DFT results

An Al atom occupying a Hf lattice site complexed with a La atom occupying a Hf lattice site in monoclinic HfO2 [P2_1/c, no. 14] (charge -1, spin 1/2, about C1 symmetry, nucleus: Hf with 7 O at 2.06 to 2.21 Å, 3.06 Å from the atom with the most spin) was studied in HSE06 (remark: this charge is never the stable one; the isotropic part lacks core polarization), where its isotropic ¹⁷⁷Hf hyperfine coupling a equals -9.59 MHz and its axial ¹⁷⁷Hf hyperfine coupling b (A∥ = a + 2b) equals -0.45 MHz.